Calculated properties

Q: What does CCSD(T)//PBE0-D3(BJ) give for the gas-phase reaction Sn(vinyl)Cl3 → SnHCl3 + C2H2 (remark: not checked against measurements)?
A: The activation enthalpy at 298 K (one step) is 360.2 kJ/mol.

Q: What does r2SCAN-D4//PBE0-D3(BJ) give for the gas-phase reaction Mo(NMe2)5 → MoH(NMe2)4 + MeN=CH2 (remark: not checked against measurements; the saddle lies below the separated products)?
A: The activation enthalpy at 298 K (one step) is 124.1 kJ/mol.